Calculations on Ag4HfF10 [I4/m] with DFT (r2SCAN) yield an Ag 4d PDOS at EF (states/eV/Ag atom) of 0.98, a Hf 5d PDOS at EF (states/eV/Hf atom) of 0.026 and a F 2p PDOS at EF (states/eV/F atom) of 0.17. With r2SCAN+rVV10, we obtain for tetragonal La2AsTe [P4/mmm] a La 5d PDOS at EF (states/eV/La atom) of 0.53, a La 4f PDOS at EF (states/eV/La atom) of 0.11, an As 4s PDOS at EF (states/eV/As atom) of 0.002, an As 4p PDOS at EF (states/eV/As atom) of 0.087, a Te 5s PDOS at EF (states/eV/Te atom) of 0.002 and a Te 5p PDOS at EF (states/eV/Te atom) of 0.052. Calculations on monoclinic Ba2InBiSb [P21/m] with r2SCAN+rVV10 yield a Sb 5p PDOS at EF (states/eV/Sb atom) of 0.057. With DFT (r2SCAN), we obtain for orthorhombic PrNiGe2 [Cmcm] a Pr 5d PDOS at EF (states/eV/Pr atom) of 0.51, a Ni 3d PDOS at EF (states/eV/Ni atom) of 0.53, a Ge 4s PDOS at EF (states/eV/Ge atom) of 0.049 and a Ge 4p PDOS at EF (states/eV/Ge atom) of 0.24. With DFT (r2SCAN), we obtain for tetragonal ScMnAl5 [P4/mmm] a Sc 3d PDOS at EF (states/eV/Sc atom) of 0.48, a Mn 3d PDOS at EF (states/eV/Mn atom) of 0.94 and an Al 3p PDOS at EF (states/eV/Al atom) of 0.23. With r2SCAN+rVV10, we obtain for Y3IrI3 [P21/m] an Y 4d PDOS at EF (states/eV/Y atom) of 0.67, an Ir 5d PDOS at EF (states/eV/Ir atom) of 0.13 and an I 5p PDOS at EF (states/eV/I atom) of 0.041. With DFT (r2SCAN), we obtain for rhombohedral Mg7In12Ga [R-3] an In 5s PDOS at EF (states/eV/In atom) of 0.14, an In 5p PDOS at EF (states/eV/In atom) of 0.40, a Ga 4s PDOS at EF (states/eV/Ga atom) of 0.11 and a Ga 4p PDOS at EF (states/eV/Ga atom) of 0.55. With DFT (r2SCAN), we obtain for tetragonal Mn2CoInN [P4/mmm] a Mn 3d PDOS at EF (states/eV/Mn atom) of 0.31, a Co 3d PDOS at EF (states/eV/Co atom) of 0.52, an In 5s PDOS at EF (states/eV/In atom) of 0.017, an In 5p PDOS at EF (states/eV/In atom) of 0.15 and a N 2p PDOS at EF (states/eV/N atom) of 0.083. Calculations on tetragonal MnGeON [P4/nmm] with r2SCAN+rVV10 yield a Mn 3d PDOS at EF (states/eV/Mn atom) of 0.027, a Ge 4s PDOS at EF (states/eV/Ge atom) of 0.00, a Ge 4p PDOS at EF (states/eV/Ge atom) of 0.00, an O 2p PDOS at EF (states/eV/O atom) of 0.00 and a N 2p PDOS at EF (states/eV/N atom) of 0.016. With DFT (r2SCAN), we obtain for rhombohedral LaSc2Cu4Al [R-3m] a La 5d PDOS at EF (states/eV/La atom) of 1.58, a La 4f PDOS at EF (states/eV/La atom) of 0.075, a Sc 3d PDOS at EF (states/eV/Sc atom) of 0.64, a Cu 3d PDOS at EF (states/eV/Cu atom) of 0.098 and an Al 3p PDOS at EF (states/eV/Al atom) of 0.50. Calculations on Ba7AgSb2O2 [I4/mmm] with r2SCAN+rVV10 yield a Ba 5d PDOS at EF (states/eV/Ba atom) of 0.23, an Ag 4d PDOS at EF (states/eV/Ag atom) of 0.017, a Sb 5s PDOS at EF (states/eV/Sb atom) of 0.002, a Sb 5p PDOS at EF (states/eV/Sb atom) of 0.021 and an O 2p PDOS at EF (states/eV/O atom) of 0.003. With DFT (r2SCAN), we obtain for tetragonal TlAgHgF6 [P42nm] a Tl 6s PDOS at EF (states/eV/Tl atom) of 0.006, a Tl 6p PDOS at EF (states/eV/Tl atom) of 0.002, an Ag 4d PDOS at EF (states/eV/Ag atom) of 0.54, a Hg 5d PDOS at EF (states/eV/Hg atom) of 0.004 and a F 2p PDOS at EF (states/eV/F atom) of 0.023.